Computed values

formula; space group; system; theory; remark; result
Al9Ta2W; #69; -; rev-vdW-DF2; -; density of states within about 0.4 eV of the Fermi energy 0.278 states/eV per atom
WMoGeSi3; Amm2; (010) surface, 4.6 Å film; PBE; -; workfunction 4.44 eV
GaAl2BNP3; #38; N-site O, 1 in 4; PBEsol; doubtful; energy of substitution -1.85 eV
ordered Sn0.5Si0.5O2; #7; O-site N (site 3 of 4), 12.5% N; r2SCAN; doubtful; maximum spin magnetic moment on a single atom 0.608 μ_B
Mo2Nb; #164; -; PBEsol; -; density of states within about 0.2 eV of the Fermi energy 0.875 states/eV per atom
Sb4Se3Te3; Cm; sheet, 1 layer; LDA; doubtful; conduction band minimum below the vacuum level 4.81 eV
L1₀-ordered AgAu; -; -; PBE; -; "density of states within about 0.2 eV of the Fermi energy 0.246 states/eV per atom; average Fermi velocity 11.47 10⁵ m/s"
ordered Hf0.4Ti0.6N; #71; N-site Se (next to 6 Ti), 20% Se; LDA; -; density of states within about 0.4 eV of the Fermi energy 0.512 states/eV per atom
CSi3; P3m1; (11-20) surface, 6.7 Å film; LDA; doubtful: the gap is so narrow that the bands may be crossed or inverted; calculated Eg 0.14 eV
ZrSi2-type hafnium disilicide; -; (001) slab, 9.1 Å film; PBE; doubtful; density of states within about 0.2 eV of the Fermi energy 0.302 states/eV per atom
Ni2Fe3; -; slab cut parallel to the (001) plane, about 13 Å thick ({100} on the underlying tetragonal axes), with Pd for the outermost Ni; LDA; -; magnetization M 1.70 μB/atom
CoAl; R-3m; (10-10) surface, 3.9 Å film; PBEsol; -; "density of states within about 0.2 eV of the Fermi energy 1.050 states/eV per atom; spin polarisation in the vicinity of the Fermi level -46.38 %; maximum spin magnetic moment on a single atom 1.329 μ_B"
CoNiSi2As2; R3m; neutral Si vacancy (next to 6 As, 3 Co and 1 Ni), 24-atom cell, from the pure elements; PET-MAD-S 1.6 (machine-learned potential); -; E_f -0.83 eV
Zr4Co7Si6; Im-3m; -; PBEsol; doubtful; density of states within about 0.4 eV of the Fermi energy 0.387 states/eV per atom
TaSiC2; #186; -; PBEsol; -; wavenumber of the lowest-lying optical phonon at the Brillouin zone centre (negative if imaginary) 54.10 cm^-1
β-indium monoselenide; #194; isolated sheet, 3 layers; PBE0@PBE; -; valence band maximum below the vacuum level 6.18 eV